1. NaNbO3 (space group R3c): GGA-PBE calculated energy gap 2.60 eV; vs measured: NaNbO3 (Pbcm): band gap 3.28 eV (approximate)
2. cubic CsScBr3 (space group Pm-3m, #221): GGA-PBEsol compression modulus 32 GPa
3. tetragonal InAlP2(100) surface (space group P-4m2, #115), 14.0 Å film: GGA-PBEsol surface formation energy 0.82 J/m2
4. orthorhombic Ag3Sn(100) surface (space group Pmmn, #59), 4.7 Å film: r²SCAN+D3(BJ) DOS within ~0.2 eV of EF 0.460 states/eV per atom
5. cubic LiPdGa2 (space group Fm-3m, #225): GGA-PBE DOS within ~0.4 eV of EF 0.248 states/eV per atom
6. monoclinic InB2Al3P6 (space group Cm, #8): PET-OMat-S (machine-learned potential) volume 18.2 Å3/atom
7. orthorhombic AgMg2GaSe2S2 (space group Pmn21, #31): GGA-PBEsol average electron effective mass 0.17 m_e
8. GaAlSb2 (space group Pmc21): SevenNet-l3i5 (machine-learned potential) modulus of rigidity (Hill average) 17.53 GPa, Young's modulus E in the Hill approximation 45.72 GPa, isotropic Poisson ratio (VRH) 0.304, HV (empirical estimate) 2.648 GPa, longitudinal sound speed in the polycrystalline material 3.637 km/s, transverse sound velocity vt of the polycrystalline aggregate 1.931 km/s; vs measured: Al0.5Ga0.5Sb (alloy, F-43m): Knoop hardness 335 kgf/mm² (polycrystal)
9. tetragonal HfZrGe2O8 (space group I-4m2, #119): MACE-MPA-0 (machine-learned potential) single-crystal elastic constant C44 76.91 GPa, maximum zone-centre vibrational frequency of the computational cell 850.5 cm^-1, isotropic Poisson ratio (VRH) 0.325, longitudinal sound speed in the polycrystalline material 6.889 km/s, transverse sound velocity vt of the polycrystalline aggregate 3.506 km/s, Debye temperature from elastic constants 510.4 K
10. orthorhombic Ti2HfCN2(010) surface (space group Imm2, #44), 6.5 Å film: GGA-PBEsol E_vac − EF 3.09 eV
11. GaP, (110) film, about 10 Å thick: r²SCAN valence band maximum below the vacuum level 5.59 eV
12. trigonal WTaSe3Te (space group P3m1, #156), iron at the tungsten position, 1 in 4: optB88-vdW (remark: doubtful: it includes the strain energy of another functional's geometry) energy of substitution 1.26 eV
13. monoclinic Mo2S3Se (space group Cm, #8), sheet, 1 layer: r²SCAN (remark: doubtful) conduction band minimum below the vacuum level 4.06 eV
14. orthorhombic AgTaS3 (space group Cmcm, #63), neutral silver vacancy, 30-atom cell, from the pure elements: PET-MAD-S 1.6 (machine-learned potential) defect formation energy 0.19 eV
15. monoclinic Sn2GeSiO8 (space group P2/m, #10): GGA-PBE calculated largest gap near EF 1.324 eV, calculated HOMO-LUMO energy gap ΔEHL 1.324 eV
16. trigonal Ge2Sn(11-20) surface (space group P-3m1, #164), 4.2 Å film, hydrogen-capped: r²SCAN conduction band minimum below the vacuum level 3.15 eV